Calculated properties

When BaBeAlI7 in P1 is calculated with r2SCAN+rVV10, the volume is 41.7 Å³/atom.